{"formula": "YGaAl6N8", "sg": "P-42m", "case": "neutral nitrogen-site vacancy (next to 3 Al and 1 Ga), 32-atom cell", "xc": "DD-RSH-CAM", "calculated E_gap (HOMO-LUMO) [eV]": 0.000, "highest spin magnetic moment among all atomic sites [μB]": 0.045}
{"formula": "GeSi3C3Sn", "sg": "C2", "case": "neutral C vacancy (site 4 of 4), 32-atom cell", "xc": "r²SCAN", "calculated E_gap (HOMO-LUMO) [eV]": 0.164}
{"formula": "YSc2In3Se6", "sg": "C2/m", "xc": "GGA-PBEsol", "calculated E_gap (HOMO-LUMO) [eV]": 0.028}
{"formula": "Zn2Sn2NAs3", "sg": "C2", "case": "indium at the zinc position, 1 in 8", "xc": "HSE", "calculated E_gap (HOMO-LUMO) [eV]": 0.000}
{"formula": "Sn2PtS3Se3", "sg": "P3m1", "case": "I substituting for Se (site 1 of 3), 1 in 12", "xc": "HSE06+D3(BJ)", "calculated E_gap (HOMO-LUMO) [eV]": 0.000}
{"formula": "Cr3AgO8", "sg": "P-1", "case": "molybdenum at the chromium position (6-fold site), 1 in 9", "xc": "r²SCANh", "calculated E_gap (HOMO-LUMO) [eV]": 0.822, "net magnetic moment of the simulation cell (spin only) [μB]": 9, "highest spin magnetic moment among all atomic sites [μB]": 2.518}
{"formula": "Pb4Se3Te", "sg": "Imm2", "case": "antimony at the lead position (site 2 of 3), 1 in 16", "xc": "LDA", "calculated E_gap (HOMO-LUMO) [eV]": 0.000}
{"formula": "CrGaF4", "sg": "C2/c", "case": "silicon at the gallium position, 1 in 6", "xc": "PBE0-1/3", "calculated E_gap (HOMO-LUMO) [eV]": 3.428, "net magnetic moment of the simulation cell (spin only) [μB]": 19, "highest spin magnetic moment among all atomic sites [μB]": 3.331}